We ran PBEsol on Fe5Ga (space group C2/m) (uniaxial strain ε = +0.8% along [010]) and found that its DOS within ~0.2 eV of EF is 0.657 states/eV per atom, its spin polarisation of the electronic states near the Fermi level is 6.81 %, its maximum site-projected spin moment is 2.289 μB, its ΔE vs. the undeformed cell is 0.469 meV atom⁻¹ and its stress along the uniaxial loading direction (positive for tension) is 1.835 GPa.
When Pd3Ag (space group Cmmm) is calculated with r2SCAN+D3(BJ), the DOS within ~0.2 eV of EF is 1.039 states/eV per atom and the average Fermi velocity is 3.534 10⁵ m/s.
When TaNi6Tl (space group P4/mmm) is calculated with HISS, the DOS within ~0.2 eV of EF is 0.118 states/eV per atom.
We ran HSE06 on HfTiAu2 (space group P4mm) and found that its DOS within ~0.2 eV of EF is 0.405 states/eV per atom and its average Fermi velocity is 5.511 10⁵ m/s.
We ran r2SCAN on LaMo2B2N (space group I4/mmm) and found that its DOS within ~0.2 eV of EF is 0.317 states/eV per atom, its directionally averaged bare plasma frequency is 5.316 eV, its intraband plasma energy for polarisation parallel to the basal plane is 5.492 eV, its Drude plasma energy ħω_p along the c axis is 4.946 eV, its product of resistivity and electron mean free path, averaged over directions is 12.25 10⁻¹⁶ Ω m² and its in-plane ρ0 × λ (⊥ c) is 12.21 10⁻¹⁶ Ω m².
When AlB4Sb5 (space group R3m) is calculated with TM, the DOS within ~0.2 eV of EF is 0.144 states/eV per atom.
When TiNbAl6 (space group Cmmm) is calculated with r2SCAN-L, the DOS within ~0.2 eV of EF is 0.316 states/eV per atom.
When L12 AuAg3 (space group Pm-3m) is calculated with rSCAN (remark: doubtful), the DOS within ~0.2 eV of EF is 0.291 states/eV per atom and the average Fermi velocity is 11.30 10⁵ m/s.
We ran optB88-vdW on YScTa (space group I4mm) and found that its DOS within ~0.2 eV of EF is 1.194 states/eV per atom and its average Fermi velocity is 2.721 10⁵ m/s.
We ran v2-sregTM on HgCd2Sn2Te5 (space group Imm2) (remark: doubtful) and found that its DOS within ~0.2 eV of EF is 0.256 states/eV per atom.
When Mo4SiCN2 (space group Pmm2) is calculated with rMS-RPBEl, the DOS within ~0.2 eV of EF is 0.412 states/eV per atom.
We ran r2SCAN on TiPdNiGa (space group F-43m) (with the lattice vectors of TiPdNiAl) and found that its DOS within ~0.2 eV of EF is 0.791 states/eV per atom, its average Fermi velocity is 3.019 10⁵ m/s, its maximum site-projected spin moment is 0.000 μB, its directionally averaged bare plasma frequency is 3.934 eV and its product of resistivity and electron mean free path, averaged over directions is 10.45 10⁻¹⁶ Ω m².